Simulation summary

Crystal, Space group, Case, Functional, Remark, Result
Pd3Cu3Au2, Cmmm, -, PBEsol, -, E_form -0.11 eV/atom
Mg2ZnS2Se(1 1 0) surface, Cmc2_1, 6.0 Å film, SCAN+rVV10, doubtful: it includes the strain energy of another functional's geometry, surface formation energy 0.62 J m⁻²
Hf2Co3Al, P63/mmc, -, r²SCAN, without LO-TO splitting, highest Γ-point phonon frequency 407 1/cm
Al2TeSe4(1 0 0) surface, I4/m, 11.2 Å film, r²SCAN, -, IP 6.05 eV
ZnSb2, P4_32_12, "Al substitutional on Zn, 1 in 8", HSE06, doubtful, calculated largest energy gap near the Fermi level 0.860 eV
Cr2TiZr2N5, R3m, -, r²SCAN, not the ground state, "near-Fermi-level density of states (DOS, window half-width ≈ 0.4 eV) 0.281 states/eV per atom; near-E_F spin polarization -18.99 %; maximum local spin moment 2.392 μ_B"
Sr2TiPbO6, P2_1/c, "N substitutional on O (site 2 of 3), 1 in 24", PBEsol, -, total spin magnetic moment of the cell 1 μ_B; maximum local spin moment 0.629 μ_B
Ni2In3, P-3m1, -, MS-B86bl, -, "near-Fermi-level density of states (DOS, window half-width ≈ 0.4 eV) 0.346 states/eV per atom"
Ta4Nb2VC7, R3m, -, PBEsol, -, "near-Fermi-level density of states (DOS, window half-width ≈ 0.4 eV) 0.368 states/eV per atom; polycrystalline shear modulus in the Voigt-Reuss-Hill approximation 222.2 GPa; Hill Young's modulus E_H 544.9 GPa; single-crystal elastic constant C11 614.2 GPa; single-crystal elastic constant C12 169.6 GPa; single-crystal elastic constant C13 213.3 GPa"
Nb3V8Ru, R3m, -, optB88-vdW, -, "near-Fermi-level density of states (DOS, window half-width ≈ 0.4 eV) 0.981 states/eV per atom"
ScCoP, P31m, "neutral missing P atom (next to 6 Co and 3 Sc), 27-atom cell, from the pure elements", PBEsol, -, E_f 3.09 eV
V2NbMoS8, Imm2, "Cd substitutional on vanadium, 1 in 4", HSE06+D3(BJ), doubtful: it includes the strain energy of another functional's geometry, ΔE_sub 4.59 eV
AgAuS2(0 1 0) surface, C2/m, 7.2 Å film, HISS, -, calculated E_gap 0.00 eV
aluminum(0 0 1) surface, P4_132, 10.4 Å film, LDA, -, "near-Fermi-level density of states (DOS, window half-width ≈ 0.2 eV) 0.423 states/eV per atom"
AuCu3, P6_3/mmc, "Mn substitutional on Cu, 1 in 18", r2SCAN+rVV10, doubtful, "near-Fermi-level density of states (DOS, window half-width ≈ 0.4 eV) 0.328 states/eV per atom"
chalcopyrite CdSiAs2, I-42d, "Cl substituting for As, 1 in 16", PBEsol, -, ΔE_sub 0.41 eV